Relaxed structures from a DFT study of interstitial Ru at the Frank partial of interstitial type in Si (Fd-3m)

They can include metastable forms and reference structures, such as a clean host or a free molecule. Learned potentials proposed many of the starting structures, and made any amorphous part.

The defect in the dipole's cell (RuSi624, charge +2), relaxed in r2SCAN:
625
Lattice="20.0514 -20.3168 -0.0005 20.2121 20.3168 -0.0013 0 0 15.3992" pbc="T T T"
Si 25.364 -12.407 0.019
Si 18.655 -9.756 0.018
Si 14.142 -9.129 0.007
Si 20.901 -9.02 0.035
Si 14.149 -6.746 0.042
Si 25.591 6.781 0.04
Si 18.81 9.015 0.034
Si 25.596 9.178 0.002
Si 21.058 9.764 0.015
Si 14.335 12.394 0.015
Si 25.373 -10.065 0.052
Si 27.663 -9.548 0.092
Si 27.65 -7.169 0.101
Si 20.916 -6.672 0.071
Si 29.924 -6.615 0.106
Si 23.193 -6.006 0.086
Si 16.383 -5.885 0.064
Si 29.94 -4.231 0.124
Si 23.225 -3.637 0.118
Si 16.393 -3.51 0.112
Si 25.509 -2.962 0.128
Si 11.806 -2.809 0.118
Si 18.671 -2.736 0.118
Si 21.064 2.746 0.117
Si 23.35 3.519 0.106
Si 16.469 3.599 0.132
Si 23.356 5.903 0.061
Si 16.511 5.974 0.093
Si 9.784 6.547 0.125
Si 18.791 6.663 0.073
Si 12.054 7.122 0.111
Si 12.047 9.502 0.091
Si 14.33 10.046 0.052
Si 25.409 -0.547 0.188
Si 18.721 -0.365 0.18
Si 27.707 -0.216 0.235
Si 20.997 0.374 0.174
Si 14.18 2.889 0.161
Si 28.167 2.877 0.221
Si 9.767 4.149 0.173
Si 14.184 0.471 0.273
Si 11.921 -0.296 0.421
Ru 29.36 0.949 1.35
Si 8.292 -1.342 1.466
Si 6.004 -1.138 1.592
Si 33.657 -1.103 1.625
Si 33.679 1.164 1.619
Si 35.781 -1.932 1.727
Si 5.952 1.125 1.66
Si 31.487 1.751 1.669
Si 3.84 1.952 1.739
Si 37.795 1.986 1.738
Si 22.066 18.346 1.729
Si 19.915 19.158 1.747
Si 19.73 -19.146 1.754
Si 17.567 -15.988 1.845
Si 6.381 -4.764 1.84
Si 8.501 -3.635 1.84
Si 19.929 15.211 1.85
Si 22.124 16.005 1.833
Si 24.122 -16.064 1.874
Si 19.763 -15.203 1.86
Si 26.448 -13.26 1.944
Si 13.15 -13.068 1.888
Si 19.76 -12.872 1.901
Si 15.324 -12.158 1.9
Si 21.995 -12.152 1.921
Si 15.308 -9.817 1.932
Si 10.82 -9.548 1.898
Si 17.531 -8.988 1.949
Si 10.864 -7.172 1.892
Si 33.315 -4.729 1.888
Si 35.612 -4.242 1.862
Si 31.312 3.995 1.936
Si 6.369 4.731 1.901
Si 33.434 4.954 1.873
Si 28.857 7.252 1.898
Si 22.209 9.023 1.942
Si 28.896 9.627 1.9
Si 24.435 9.884 1.924
Si 17.707 12.15 1.914
Si 24.435 12.242 1.885
Si 19.942 12.878 1.893
Si 26.614 13.227 1.867
Si 13.253 13.255 1.938
Si 28.746 -10.458 2.022
Si 22.011 -9.818 1.959
Si 24.287 -9.203 1.98
Si 31.006 -7.525 2.026
Si 24.301 -6.844 2.01
Si 17.537 -6.634 1.987
Si 26.582 -6.242 2.031
Si 12.988 -6.018 1.972
Si 19.796 -5.873 2.001
Si 12.975 -3.586 2.034
Si 19.825 -3.512 2.038
Si 22.114 -2.792 2.049
Si 15.237 -2.732 2.044
Si 24.526 2.745 2.025
Si 19.907 3.524 2.038
Si 26.791 3.621 2.015
Si 19.936 5.888 2
Si 26.748 6.059 1.972
Si 13.121 6.194 2.04
Si 22.2 6.66 1.981
Si 15.402 6.819 2.015
Si 8.705 7.479 2.036
Si 15.419 9.183 1.979
Si 17.695 9.813 1.956
Si 10.968 10.415 2.02
Si 26.606 -3.843 2.06
Si 28.911 -3.319 2.123
Si 22.149 -0.413 2.1
Si 24.422 0.344 2.135
Si 17.582 0.421 2.113
Si 17.615 2.796 2.059
Si 10.802 3.147 2.132
Si 13.084 3.789 2.076
Si 15.315 -0.34 2.169
Si 10.88 0.711 2.421
Si 28.821 -0.977 2.531
Si 8.823 -0.075 3.33
Si 30.817 0.157 3.349
Si 5.021 -1.925 3.539
Si 32.485 -1.54 3.558
Si 2.862 -1.161 3.645
Si 7.151 1.59 3.58
Si 34.648 1.972 3.566
Si 20.748 -18.344 3.683
Si 36.802 -1.136 3.652
Si 2.834 1.154 3.665
Si 36.794 1.181 3.659
Si 18.893 18.353 3.672
Si 20.835 -16.001 3.781
Si 23.054 -15.268 3.802
Si 16.502 -15.21 3.787
Si 23.084 -12.953 3.843
Si 16.453 -12.886 3.822
Si 18.664 -12.089 3.834
Si 11.969 -10.189 3.831
Si 9.713 -6.527 3.807
Si 5.177 -4.215 3.755
Si 9.73 -4.138 3.79
Si 32.241 -3.851 3.804
Si 7.45 3.875 3.822
Si 29.975 4.278 3.839
Si 34.548 4.269 3.785
Si 29.995 6.647 3.836
Si 32.145 7.772 3.813
Si 27.746 10.269 3.826
Si 21.055 12.105 3.822
Si 27.789 12.633 3.8
Si 23.267 12.916 3.806
Si 16.616 12.955 3.835
Si 23.222 15.239 3.764
Si 16.633 15.273 3.789
Si 18.852 16.008 3.769
Si 25.366 -12.404 3.87
Si 25.378 -10.061 3.904
Si 18.663 -9.748 3.871
Si 27.666 -9.54 3.943
Si 14.134 -9.138 3.861
Si 20.91 -9.009 3.888
Si 14.145 -6.752 3.896
Si 20.931 -6.658 3.923
Si 23.21 -5.979 3.938
Si 16.381 -5.888 3.916
Si 27.955 2.841 3.942
Si 23.356 3.521 3.946
Si 23.355 5.905 3.908
Si 16.511 5.974 3.942
Si 18.792 6.663 3.921
Si 25.586 6.791 3.892
Si 18.81 9.014 3.883
Si 25.594 9.185 3.856
Si 12.048 9.503 3.943
Si 21.059 9.763 3.863
Si 14.332 10.046 3.902
Si 14.336 12.394 3.863
Si 27.66 -7.159 3.956
Si 29.938 -6.616 3.979
Si 29.948 -4.236 4.033
Si 23.251 -3.602 3.972
Si 16.392 -3.511 3.962
Si 25.54 -2.904 3.993
Si 11.805 -2.808 3.968
Si 18.671 -2.736 3.967
Si 18.726 -0.365 4.027
Si 21.005 0.374 4.019
Si 21.068 2.747 3.963
Si 14.181 2.888 4.01
Si 16.469 3.599 3.981
Si 9.767 4.149 4.024
Si 9.785 6.547 3.976
Si 12.055 7.122 3.962
Si 25.55 -0.481 4.085
Si 14.183 0.47 4.121
Si 11.921 -0.297 4.271
Si 27.828 0.264 4.273
Si 8.288 -1.342 5.317
Si 31.354 1.395 5.349
Si 5.999 -1.138 5.444
Si 33.694 -1.089 5.497
Si 5.947 1.125 5.512
Si 33.645 1.179 5.46
Si 19.735 -19.148 5.608
Si 35.804 -1.938 5.58
Si 3.834 1.952 5.592
Si 37.804 1.985 5.595
Si 22.064 18.345 5.578
Si 19.911 19.156 5.595
Si 24.122 -16.065 5.724
Si 17.58 -15.988 5.703
Si 19.773 -15.201 5.715
Si 13.098 -13.175 5.732
Si 15.282 -12.213 5.748
Si 10.863 -7.172 5.745
Si 6.38 -4.762 5.692
Si 33.321 -4.725 5.733
Si 35.618 -4.245 5.712
Si 8.5 -3.635 5.691
Si 31.203 3.7 5.713
Si 33.326 4.815 5.706
Si 24.433 12.245 5.738
Si 19.943 12.877 5.743
Si 26.612 13.229 5.72
Si 19.929 15.21 5.699
Si 22.125 16.003 5.682
Si 26.449 -13.26 5.794
Si 19.767 -12.869 5.754
Si 22.001 -12.146 5.772
Si 15.287 -9.857 5.781
Si 22.019 -9.81 5.809
Si 10.816 -9.548 5.753
Si 24.295 -9.19 5.83
Si 17.514 -9.009 5.798
Si 17.529 -6.649 5.836
Si 12.986 -6.018 5.823
Si 6.369 4.731 5.75
Si 19.935 5.888 5.849
Si 26.743 6.046 5.82
Si 22.199 6.66 5.83
Si 28.84 7.258 5.765
Si 22.207 9.024 5.792
Si 15.421 9.182 5.828
Si 28.89 9.632 5.758
Si 17.697 9.812 5.805
Si 24.432 9.886 5.777
Si 17.708 12.149 5.762
Si 13.256 13.257 5.785
Si 28.748 -10.457 5.871
Si 31.012 -7.532 5.886
Si 24.314 -6.827 5.86
Si 26.596 -6.215 5.881
Si 19.79 -5.88 5.85
Si 26.628 -3.807 5.911
Si 12.974 -3.586 5.884
Si 19.822 -3.517 5.887
Si 22.11 -2.792 5.899
Si 15.235 -2.733 5.894
Si 22.145 -0.415 5.948
Si 24.503 2.741 5.883
Si 17.616 2.796 5.907
Si 19.908 3.524 5.885
Si 26.769 3.597 5.876
Si 13.086 3.787 5.926
Si 13.124 6.191 5.888
Si 15.404 6.818 5.864
Si 8.705 7.48 5.885
Si 10.971 10.411 5.875
Si 28.906 -3.169 5.961
Si 15.314 -0.34 6.017
Si 24.417 0.343 5.987
Si 17.581 0.421 5.958
Si 10.803 3.146 5.982
Si 28.825 -0.724 6.279
Si 10.88 0.711 6.27
Si 8.824 -0.074 7.178
Si 30.848 0.104 7.209
Si 5.015 -1.924 7.391
Si 32.515 -1.569 7.43
Si 7.152 1.59 7.428
Si 34.628 1.95 7.416
Si 20.741 -18.346 7.542
Si 2.853 -1.162 7.497
Si 36.807 -1.14 7.511
Si 2.829 1.153 7.52
Si 36.782 1.177 7.505
Si 18.897 18.352 7.527
Si 20.84 -16.003 7.634
Si 16.477 -15.221 7.627
Si 5.174 -4.213 7.606
Si 9.73 -4.138 7.64
Si 34.517 4.246 7.621
Si 23.22 15.239 7.616
Si 16.637 15.269 7.639
Si 18.854 16.008 7.619
Si 23.058 -15.267 7.653
Si 23.087 -12.953 7.693
Si 16.442 -12.898 7.667
Si 25.368 -12.401 7.719
Si 18.654 -12.096 7.68
Si 11.965 -10.212 7.676
Si 18.658 -9.755 7.719
Si 14.127 -9.152 7.708
Si 20.906 -9.011 7.736
Si 14.142 -6.762 7.743
Si 9.71 -6.528 7.658
Si 32.25 -3.866 7.658
Si 7.45 3.874 7.671
Si 29.975 4.19 7.66
Si 29.998 6.584 7.667
Si 25.583 6.779 7.745
Si 32.133 7.74 7.657
Si 18.811 9.014 7.734
Si 25.592 9.177 7.705
Si 21.06 9.762 7.716
Si 14.333 10.046 7.75
Si 27.741 10.269 7.681
Si 21.054 12.105 7.673
Si 14.339 12.394 7.71
Si 27.786 12.633 7.653
Si 23.266 12.916 7.659
Si 16.619 12.952 7.685
Si 25.38 -10.057 7.752
Si 27.669 -9.536 7.791
Si 27.661 -7.152 7.801
Si 20.928 -6.661 7.771
Si 29.929 -6.578 7.81
Si 23.207 -5.978 7.787
Si 16.376 -5.894 7.764
Si 29.939 -4.176 7.848
Si 23.248 -3.602 7.821
Si 16.389 -3.516 7.811
Si 25.534 -2.896 7.842
Si 11.805 -2.808 7.818
Si 18.666 -2.739 7.815
Si 21.06 2.746 7.815
Si 27.915 2.826 7.826
Si 23.342 3.522 7.805
Si 16.473 3.599 7.832
Si 23.349 5.904 7.761
Si 16.513 5.974 7.793
Si 9.786 6.545 7.824
Si 18.794 6.662 7.773
Si 12.057 7.115 7.81
Si 12.052 9.492 7.79
Si 25.526 -0.473 7.947
Si 18.718 -0.367 7.873
Si 20.994 0.373 7.863
Si 14.183 2.888 7.86
Si 9.767 4.148 7.872
Si 14.183 0.47 7.969
Si 11.921 -0.296 8.12
Si 27.783 0.3 8.112
Si 8.29 -1.34 9.165
Si 31.361 1.372 9.204
Si 6.001 -1.138 9.291
Si 33.647 1.163 9.324
Si 35.811 -1.943 9.443
Si 33.702 -1.105 9.371
Si 5.951 1.125 9.361
Si 3.839 1.952 9.44
Si 22.055 18.347 9.434
Si 19.713 -19.148 9.463
Si 17.565 -15.994 9.545
Si 6.378 -4.76 9.541
Si 8.499 -3.633 9.54
Si 37.773 1.978 9.453
Si 22.122 16.006 9.534
Si 19.9 19.156 9.456
Si 24.125 -16.065 9.574
Si 19.761 -15.206 9.559
Si 26.449 -13.261 9.642
Si 13.093 -13.187 9.579
Si 19.76 -12.874 9.6
Si 15.275 -12.22 9.594
Si 21.996 -12.15 9.619
Si 15.282 -9.864 9.629
Si 10.815 -9.561 9.597
Si 17.51 -9.015 9.646
Si 10.862 -7.181 9.591
Si 33.328 -4.735 9.586
Si 35.623 -4.25 9.562
Si 31.199 3.675 9.561
Si 6.371 4.73 9.6
Si 33.316 4.802 9.552
Si 28.849 7.223 9.603
Si 22.208 9.021 9.645
Si 28.894 9.606 9.6
Si 24.436 9.878 9.631
Si 17.707 12.15 9.615
Si 24.434 12.239 9.589
Si 19.942 12.878 9.594
Si 26.609 13.232 9.57
Si 13.258 13.251 9.635
Si 19.927 15.211 9.552
Si 28.748 -10.46 9.717
Si 22.015 -9.815 9.656
Si 24.291 -9.195 9.677
Si 31.012 -7.537 9.706
Si 24.309 -6.832 9.707
Si 17.524 -6.654 9.684
Si 26.591 -6.222 9.726
Si 12.985 -6.023 9.671
Si 19.785 -5.885 9.698
Si 12.973 -3.59 9.732
Si 19.814 -3.522 9.735
Si 22.099 -2.797 9.746
Si 15.234 -2.735 9.743
Si 24.488 2.738 9.743
Si 19.913 3.523 9.744
Si 26.749 3.597 9.748
Si 19.937 5.887 9.702
Si 26.738 6.04 9.678
Si 13.124 6.191 9.74
Si 22.202 6.657 9.688
Si 15.404 6.818 9.714
Si 8.705 7.478 9.733
Si 15.42 9.183 9.678
Si 17.696 9.812 9.656
Si 10.97 10.407 9.71
Si 26.623 -3.816 9.752
Si 28.903 -3.177 9.799
Si 22.116 -0.42 9.796
Si 24.375 0.339 9.832
Si 17.576 0.42 9.806
Si 17.619 2.795 9.76
Si 10.803 3.146 9.831
Si 13.086 3.787 9.776
Si 15.311 -0.341 9.866
Si 28.817 -0.729 10.081
Si 10.882 0.711 10.12
Si 8.826 -0.075 11.028
Si 30.82 0.111 11.073
Si 5.02 -1.923 11.239
Si 32.486 -1.57 11.289
Si 2.86 -1.161 11.345
Si 7.154 1.59 11.278
Si 34.585 1.942 11.297
Si 20.744 -18.346 11.384
Si 36.785 -1.142 11.384
Si 2.832 1.154 11.365
Si 36.749 1.175 11.372
Si 18.881 18.353 11.39
Si 20.834 -16.003 11.479
Si 23.053 -15.27 11.5
Si 16.475 -15.225 11.473
Si 23.082 -12.956 11.54
Si 16.439 -12.901 11.513
Si 18.651 -12.1 11.527
Si 11.965 -10.213 11.523
Si 9.711 -6.528 11.503
Si 5.175 -4.213 11.456
Si 9.73 -4.138 11.487
Si 32.25 -3.875 11.506
Si 7.451 3.875 11.521
Si 29.982 4.175 11.515
Si 34.516 4.243 11.467
Si 30.003 6.574 11.517
Si 32.133 7.739 11.504
Si 27.746 10.264 11.521
Si 21.054 12.105 11.523
Si 27.789 12.629 11.496
Si 23.266 12.917 11.507
Si 16.616 12.953 11.538
Si 23.22 15.24 11.464
Si 16.634 15.27 11.495
Si 18.851 16.008 11.472
Si 25.364 -12.408 11.566
Si 25.374 -10.066 11.599
Si 18.654 -9.759 11.566
Si 27.662 -9.548 11.637
Si 14.126 -9.153 11.556
Si 20.901 -9.018 11.583
Si 27.653 -7.17 11.644
Si 14.141 -6.763 11.592
Si 20.92 -6.668 11.618
Si 29.931 -6.631 11.636
Si 23.198 -5.991 11.634
Si 16.375 -5.895 11.612
Si 29.949 -4.257 11.645
Si 23.359 5.901 11.619
Si 16.511 5.974 11.643
Si 18.792 6.663 11.623
Si 25.597 6.768 11.613
Si 18.81 9.015 11.584
Si 25.598 9.169 11.561
Si 12.048 9.501 11.638
Si 21.058 9.763 11.565
Si 14.331 10.046 11.601
Si 14.336 12.393 11.564
Si 23.233 -3.616 11.666
Si 16.387 -3.517 11.66
Si 25.517 -2.924 11.681
Si 11.805 -2.808 11.667
Si 18.664 -2.74 11.665
Si 18.707 -0.368 11.723
Si 20.976 0.373 11.712
Si 21.071 2.745 11.676
Si 27.919 2.803 11.684
Si 14.181 2.888 11.71
Si 23.364 3.518 11.679
Si 16.47 3.599 11.681
Si 9.768 4.149 11.722
Si 9.785 6.546 11.674
Si 12.055 7.121 11.659
Si 25.475 -0.503 11.77
Si 14.185 0.47 11.821
Si 27.716 0.247 11.894
Si 11.922 -0.296 11.97
Si 8.291 -1.342 13.015
Si 6.003 -1.138 13.141
Si 31.263 1.355 13.132
Si 5.951 1.125 13.21
Si 33.566 1.168 13.202
Si 19.727 -19.148 13.306
Si 35.755 -1.932 13.31
Si 33.628 -1.1 13.253
Si 3.839 1.952 13.288
Si 37.791 1.982 13.29
Si 22.066 18.346 13.28
Si 19.915 19.157 13.3
Si 24.122 -16.064 13.422
Si 17.567 -15.991 13.392
Si 19.762 -15.206 13.408
Si 13.099 -13.175 13.426
Si 19.758 -12.875 13.448
Si 15.281 -12.214 13.441
Si 10.818 -9.55 13.443
Si 10.863 -7.174 13.437
Si 6.381 -4.763 13.389
Si 33.32 -4.733 13.44
Si 35.613 -4.245 13.415
Si 8.501 -3.635 13.389
Si 31.211 3.686 13.425
Si 6.369 4.731 13.449
Si 33.324 4.813 13.395
Si 28.86 7.239 13.448
Si 28.896 9.617 13.443
Si 24.435 12.243 13.435
Si 19.942 12.878 13.444
Si 26.613 13.228 13.416
Si 19.928 15.211 13.401
Si 22.124 16.004 13.383
Si 26.447 -13.261 13.492
Si 21.993 -12.157 13.468
Si 15.285 -9.858 13.477
Si 22.007 -9.824 13.506
Si 24.282 -9.213 13.526
Si 17.512 -9.012 13.494
Si 17.524 -6.652 13.533
Si 12.987 -6.018 13.519
Si 19.785 -5.886 13.547
Si 26.768 6.012 13.541
Si 22.2 6.66 13.535
Si 22.208 9.023 13.494
Si 15.419 9.183 13.529
Si 17.695 9.812 13.506
Si 24.434 9.885 13.475
Si 17.707 12.15 13.465
Si 13.252 13.252 13.488
Si 28.745 -10.46 13.568
Si 31.005 -7.53 13.565
Si 24.29 -6.856 13.555
Si 26.569 -6.262 13.573
Si 26.592 -3.87 13.588
Si 12.974 -3.587 13.582
Si 19.814 -3.523 13.585
Si 28.892 -3.344 13.575
Si 22.099 -2.802 13.596
Si 15.236 -2.733 13.593
Si 22.1 -0.422 13.639
Si 24.543 2.731 13.613
Si 17.614 2.796 13.609
Si 19.906 3.524 13.591
Si 13.085 3.789 13.626
Si 19.936 5.888 13.551
Si 13.122 6.194 13.589
Si 15.403 6.818 13.564
Si 8.704 7.478 13.584
Si 10.967 10.411 13.566
Si 28.761 -0.98 13.711
Si 15.313 -0.34 13.719
Si 24.351 0.333 13.656
Si 17.58 0.421 13.662
Si 10.803 3.147 13.681
Si 26.854 3.551 13.668
Si 10.882 0.711 13.969
Si 8.826 -0.076 14.878
Si 30.53 0.027 14.928
Si 5.023 -1.925 15.089
Si 32.356 -1.536 15.15
Si 7.154 1.59 15.128
Si 34.623 1.973 15.104
Si 20.748 -18.344 15.232
Si 2.864 -1.161 15.194
Si 36.805 -1.137 15.212
Si 2.835 1.154 15.214
Si 36.775 1.181 15.204
Si 18.896 18.353 15.227
Si 20.834 -16.002 15.329
Si 16.483 -15.214 15.322
Si 5.177 -4.215 15.305
Si 9.731 -4.139 15.338
Si 34.522 4.27 15.315
Si 27.791 12.629 15.346
Si 23.222 15.24 15.314
Si 16.631 15.272 15.342
Si 18.851 16.008 15.32
Si 23.053 -15.269 15.35
Si 23.082 -12.955 15.391
Si 16.444 -12.89 15.363
Si 18.656 -12.096 15.377
Si 11.982 -10.171 15.371
Si 9.713 -6.529 15.354
Si 32.242 -3.859 15.358
Si 7.449 3.875 15.371
Si 30.073 4.328 15.384
Si 30.054 6.677 15.365
Si 32.173 7.8 15.356
Si 27.748 10.263 15.369
Si 21.055 12.106 15.372
Si 23.267 12.917 15.356
Si 16.615 12.955 15.386
